DFT results

| formula | symmetry | method | ΔH_f [eV/atom] |
|---|---|---|---|
| CaCuAuSn2 | P1 | r2SCAN meta-GGA | -0.41 |
| CoNiCu3 | No. 44 | r2SCAN meta-GGA | 0.10 |
| Ga4Al3As7 | No. 146 | MACE-MPA-0 (machine-learned potential) | -0.41 |
| Y2ScInN4 | Cmmm | RPA@r²SCAN | -1.40 |